- Mg2Fe3GeSi2N8 in P-4, double counting: fixed, bands: r2scan, kelvin: 600: r²SCAN+DMFT at 600 K with a fixed double counting (remark: sensitive to the assumed scattering) DMFT power factor in the paramagnetic state at 600 K 0.1 μW/(cm K²)
- Nb3MnFe4Sb4 in P-43m, double counting: fixed, bands: r2scan, kelvin: 600: r²SCAN+DMFT at 600 K with a fixed double counting (remark: sensitive to the assumed scattering) DMFT power factor in the paramagnetic state at 600 K 0.6 μW/(cm K²)